Task: estimate the HSE06+rVV10 on r²SCAN+rVV10 geometries result for one Ga atom on free-standing monolayer 1H-WSe2 with a vacancy of one W and three of its Se neighbours (cut from the upper face) (remark: not checked against measurements; a trap on the path costs more to leave; from below, a trap on the path costs more to leave; leaving the opening costs more).
Answer: top-to-bottom penetration barrier (Eb) from the as-landed adsorbed state 0.35 eV and energy barrier for penetration through the sheet from below, measured from the landing site 0.22 eV

Task: estimate the RPBE-D3(0) on r²SCAN+rVV10 geometries result for a lone S atom on a substrate-free monolayer of hexagonal BN with one vacant B site (remark: r2SCAN+rVV10 missed the one such barrier measured; only between two bound sites, not for getting free; leaving the opening costs more; partly strain, at r2SCAN+rVV10's lattice constant).
Answer: sheet-crossing barrier Eb referenced to the landing site 2.63 eV

Q: What does HSE06+rVV10 on r²SCAN+rVV10 geometries give for single Sr atom on free-standing ML 1H-MoTe2 with one empty Te column (remark: not checked against measurements; leaving the opening costs more)?
A: The out-of-plane migration barrier through the layer from the landing site is 0.53 eV and the permeation barrier across the sheet, referenced to the lowest-energy site is 2.33 eV.